| crystal | case | functional | remark | result |
|---|---|---|---|---|
| GaN (000-1) face covered with adsorbed hydrogen | neutral S atom on N's site, H on three top atoms in four, 1.05 nm² cell | rev-vdW-DF2//r2SCAN+rVV10 | r2SCAN+rVV10 missed its lab check; includes a rearrangement of the surface; its electronic state is in doubt; other bonds change too; the polar slab has an unscreened field | segregation energy to a covered site of the outermost atomic layer from the fifth (negative values favor segregation) -1.61 eV |
| AlN (0001) face covered with adsorbed hydrogen | neutral Sc atom on Al's site, H on three top atoms in four, 1.00 nm² cell | HSE06-D3(BJ)//r2SCAN+rVV10 | r2SCAN+rVV10 missed its lab check; includes a rearrangement of the surface | segregation energy to a covered site of the outermost atomic layer from the fifth (negative values favor segregation) -1.05 eV; threefold-site surface segregation energy relative to the fifth atomic layer (negative if favorable) -1.03 eV; third-atomic-layer segregation energy referenced to the fifth atomic layer (negative if exothermic) 0.15 eV |